Simulation summary

θ-Al2O3 [C2/m], substitutional N impurity at the O site paired with a H interstitial, charge -1, spin 1/2, on the O site with 3 Al at a mean 1.83 Å, about Cs symmetry, nucleus: O with 4 Al at 1.84 to 2.00 Å, 2.38 Å from the atom with the most spin, mean of 2 alike by PBEsol on HSE06 geometries (remark: this charge is never the stable one) → ¹⁷O isotropic hyperfine coupling constant -57.8 MHz, anisotropic part b of the ¹⁷O hyperfine interaction (A∥ = a_iso + 2b) -3.15 MHz, quadrupolar coupling constant χ of oxygen-17 -0.81 MHz, atomic spin population (Voronoi partitioning) 0.029 electrons
bare Ni(111) surface, etch step CCl4(g) → CCl3 (on 3 Ni) + Cl (on 3 Ni), where the CCl3 is held only through its Cl, with no bond from its C to the surface (CCl4 breaking its C-Cl bond), surface area of 0.83 nm² per cell by rev-vdW-DF2//r2SCAN+rVV10 (remark: not checked against measurements) → binding energy of the reactant on the surface before reaction (negative if bound) -0.67 eV
the reaction SiF4* → SiF3* + F* on Si-terminated NbSi2(10-12) precovered with 5.2 Cl per nm², 1.53 nm² cell by rev-vdW-DF2 → Si-F separation at the saddle point for the dissociating bond 1.71 Å, imaginary frequency of the transition state (magnitude, rigid slab) 61 cm^-1, net adsorbate charge at the transition state from Bader analysis -0.40 e, ZPE difference between transition state and initial state -0.04 eV
Al2Cu [I4/mcm], vacancy-mediated Co diffusion, Co_Al + V_Al start, lowest-energy pair with Co on the Cu site, rich limits from the elemental phases or spontaneous vacancy formation, competing phases ignored by PBEsol on r2SCAN geometries (remark: the same calculation in r2SCAN missed its lab check; diffusion in real samples may be far faster) → activation energy for diffusion including vacancy formation in the copper-rich limit 1.96 eV, activation energy for diffusion including vacancy formation in the aluminum-rich limit 2.22 eV
hydroxylated bixbyite Y2O3(111), with 3.1 bridging OH per nm², etch step *Y + *OH + HCl(g) + H2O(g) → *Y-Cl + H2O(g) + H2O(g) (HCl turning OH into H2O, with H2O as the proton's relay), surface area of 1.94 nm² per cell by HSE06-D3(BJ)//r2SCAN+rVV10 (remark: not checked against measurements; a barrierless path may exist; a lower path may exist; the barrier may be largely the molecule's release from another site) → intrinsic activation energy (relative to the adsorbed reactant) 0.11 eV, energy of the transition state relative to the isolated reactants -0.97 eV, barrier for the reverse step, starting from the adsorbed products 1.89 eV, max_(i<j) (Ej − Ei) along the reaction path, including desorption 1.62 eV
amorphous InGaZnO4, H atom (neighbours Ga at 1.62 Å (which has 2 O), Zn at 1.75 Å (4 O); nearest O at 2.21 and 2.47 Å) at an O vacancy with one H 2.6 Å away (charge -1; as H on metal; the missing O was bonded to 1 In, 1 Ga and 1 Zn; the metals nearest to the vacant site are In at 1.5 Å, Ga at 1.6 Å, Ga at 2.6 Å, Ga at 3.5 Å and Ga at 3.6 Å) by LAK on r2SCAN geometries (remark: such values missed their lab check, which had only other elements; a learned potential made the glass; the structure isn't a minimum in HSE06; metals trap two of the electrons, and in HSE06 such forms are almost never as stable as charge +1) → ²H C_Q 0.079 MHz, EFG asymmetry parameter η 0.33
MgO(111) (hydroxylated, bridging OH: 13.1 nm⁻²), adsorbed product of the step O-Mg(C5H5)* + O3 → O-Mg(C5H5O3)* (earlier: MgCp2 binds at O-H and loses Cp as CpH), areal coverage of 1.09 per square nanometer by r2SCAN on r2SCAN+rVV10 geometries (remark: the product may have lower forms) → ΔE_vac relative to the adsorbate-free surface 2.76 eV
gas-phase oxidative addition Mo(EtCp)2 + H2O → MoH(EtCp)2(OH) by ωB97M-V//ωB97X-D3(BJ) (remark: this method missed its lab check on activation energies) → activation enthalpy at 298 K relative to the separated reactants on the triplet surface 145.4 kJ mol⁻¹